Simulation summary

C<sub>5</sub>H<sub>9</sub>NOS [P2<sub>1</sub>/c] by r2SCAN+rVV10 shifted to the HSE06 gap => refractive index at 589 nm (nearly perpendicular to the bc plane) 1.59, refractive index at 589 nm (along b) 1.65, refractive index at 589 nm (at 7° from c) 1.82
C12H9ClN2S [P-1] by r2SCAN+rVV10 shifted to the HSE06 gap => refractive index at 589 nm (at 28° from b) 1.57, refractive index at 589 nm (at 19° from a) 1.97, refractive index at 589 nm (at 36° from c) 2.29
HfBaGeO<sub>5</sub> [C2/c] by r2SCAN shifted to the HSE06 gap => refractive index at 589 nm (nearly perpendicular to the bc plane) 1.84, refractive index at 589 nm (along b) 1.88, refractive index at 589 nm (at 10° from c) 1.90
ScCuSrTeS<sub>2</sub> [Cmcm] by r2SCAN shifted to the HSE06 gap => refractive index at 589 nm (along a) 3.00, refractive index at 589 nm (along b) 2.81, refractive index at 589 nm (along c) 3.64
HgTl<sub>2</sub>Cl<sub>3</sub>F [Immm] by r2SCAN+rVV10 shifted to the HSE06 gap => refractive index at 589 nm (along a) 2.05, refractive index at 589 nm (along b) 2.12, refractive index at 589 nm (along c) 2.21
Na<sub>2</sub>As<sub>2</sub>Se<sub>5</sub> [C2/m] by r2SCAN+rVV10 shifted to the HSE06 gap => refractive index at 589 nm (along b) 0.97, refractive index at 589 nm (at 9° from c) 3.06, refractive index at 589 nm (nearly perpendicular to the bc plane) 4.99
Pb2TbUS6 [R3] by r2SCAN+rVV10 shifted to the HSE06 gap => refractive index at 589 nm (across c) 3.01, refractive index at 589 nm (along c) 2.88
Ca3Y2UAs6 [C2/m] by r2SCAN+rVV10 shifted to the HSE06 gap => refractive index at 589 nm (nearly perpendicular to the ab plane) 4.50, refractive index at 589 nm (along b) 4.98, refractive index at 589 nm (at 7° from a) 5.09
YAg<sub>2</sub>NaCl<sub>6</sub> [R3] by r2SCAN+rVV10 shifted to the HSE06 gap => refractive index at 589 nm (across c) 1.85, refractive index at 589 nm (along c) 1.83
WFeO<sub>4</sub>Cl [P4/nmm] by r2SCAN+U+rVV10 shifted to the HSE06 gap => refractive index at 589 nm (across c) 2.05, refractive index at 589 nm (along c) 2.14
SrC<sub>2</sub> [Immm] by r2SCAN shifted to the HSE06 gap => refractive index at 589 nm (along a) 1.80, refractive index at 589 nm (along b) 2.12, refractive index at 589 nm (along c) 1.81
TlAsO<sub>3</sub> [R-3] by r2SCAN+rVV10 shifted to the HSE06 gap => refractive index at 589 nm (across c) 2.16, refractive index at 589 nm (along c) 2.18
LiBa4W2N7 [P2/c] by r2SCAN shifted to the HSE06 gap => refractive index at 589 nm (at 9° from c) 2.45, refractive index at 589 nm (along b) 2.51, refractive index at 589 nm (nearly perpendicular to the bc plane) 2.53
FeBa<sub>3</sub>N<sub>3</sub> [P6<sub>3</sub>/m] by r2SCAN shifted to the HSE06 gap => refractive index at 589 nm (across c) 2.25, refractive index at 589 nm (along c) 2.42
NiSbO<sub>2</sub>Cl [P2<sub>1</sub>/m] by r2SCAN+U+rVV10 shifted to the HSE06 gap => refractive index at 589 nm (at 26° from a) 2.16, refractive index at 589 nm (along b) 2.26, refractive index at 589 nm (at 22° from c) 2.28
VCsH<sub>2</sub>Cl<sub>8</sub> [C2/m] by r2SCAN+rVV10 shifted to the HSE06 gap => refractive index at 589 nm (along a) 2.41, refractive index at 589 nm (perpendicular to the ab plane) 2.54, refractive index at 589 nm (along b) 2.79
ZrIn<sub>2</sub>BaF<sub>8</sub> [P2/m] by r2SCAN shifted to the HSE06 gap => refractive index at 589 nm (at 15° from c) 1.73, refractive index at 589 nm (along b) 1.83, refractive index at 589 nm (at 18° from a) 1.86
SrYb(CN2)Br2 [Cm] by r2SCAN shifted to the HSE06 gap + SOC => refractive index at 589 nm (at 23° from c) 1.91, refractive index at 589 nm (along b) 1.93, refractive index at 589 nm (at 15° from a) 2.16
Bi<sub>7</sub>O<sub>5</sub>F<sub>11</sub> [C2] by r2SCAN shifted to the HSE06 gap + SOC => refractive index at 589 nm (along b) 2.02, refractive index at 589 nm (at 12° from a) 2.08, refractive index at 589 nm (at 18° from c) 2.15
CsBiSnCl6 [P312] by r2SCAN shifted to the HSE06 gap + SOC => refractive index at 589 nm (across c) 1.97, refractive index at 589 nm (along c) 1.95
C<sub>4</sub>H<sub>9</sub>CuNO<sub>3</sub> [P2<sub>1</sub>/c] by r2SCAN+rVV10 shifted to the HSE06 gap => refractive index at 589 nm (along b) 1.65, refractive index at 589 nm (at 37° from a) 1.65, refractive index at 589 nm (at 27° from c) 1.70
AgP<sub>3</sub>O<sub>8</sub> [C2/m] by r2SCAN shifted to the HSE06 gap => refractive index at 589 nm (along b) 1.66, refractive index at 589 nm (at 27° from a) 1.67, refractive index at 589 nm (at 30° from c) 1.71
Ba<sub>2</sub>AsAt [R-3m] by r2SCAN+rVV10 shifted to the HSE06 gap => refractive index at 589 nm (across c) 2.86, refractive index at 589 nm (along c) 2.81
AgGa(SeO4)2 [C2/m] by r2SCAN shifted to the HSE06 gap => refractive index at 589 nm (along b) 1.82, refractive index at 589 nm (at 31° from a) 1.82, refractive index at 589 nm (at 29° from c) 1.88
V<sub>2</sub>CoO<sub>6</sub> [P2<sub>1</sub>/c] by r2SCAN+U shifted to the HSE06 gap => refractive index at 589 nm (along b) 2.61, refractive index at 589 nm (at 16° from a) 3.03, refractive index at 589 nm (at 44° from c) 3.10
Pt<sub>2</sub>RbS<sub>3</sub> [R-3m] by r2SCAN shifted to the HSE06 gap => refractive index at 589 nm (across c) 3.38, refractive index at 589 nm (along c) 2.52
Mn<sub>2</sub>CdCl<sub>6</sub> [C2/m] by r2SCAN+U+rVV10 shifted to the HSE06 gap => refractive index at 589 nm (at 38° from c) 1.82, refractive index at 589 nm (along b) 1.87, refractive index at 589 nm (at 48° from a) 1.87
OsAcNaO<sub>6</sub> [P312] by r2SCAN shifted to the HSE06 gap => refractive index at 589 nm (across c) 2.75, refractive index at 589 nm (along c) 2.91
CsMnO4 [Pnma] by r2SCAN shifted to the HSE06 gap => refractive index at 589 nm (along a) 2.10, refractive index at 589 nm (along b) 2.09, refractive index at 589 nm (along c) 2.09
K3Ti2TaO8 [P-3m1] by r2SCAN shifted to the HSE06 gap => refractive index at 589 nm (across c) 1.87, refractive index at 589 nm (along c) 1.99
InY<sub>3</sub>Rb<sub>4</sub>O<sub>8</sub> [R-3m] by r2SCAN shifted to the HSE06 gap => refractive index at 589 nm (across c) 1.90, refractive index at 589 nm (along c) 1.83
C<sub>4</sub>H<sub>4</sub>Li<sub>2</sub>O<sub>6</sub> [C222<sub>1</sub>] by r2SCAN+rVV10 shifted to the HSE06 gap => refractive index at 589 nm (along a) 1.60, refractive index at 589 nm (along b) 1.61, refractive index at 589 nm (along c) 1.52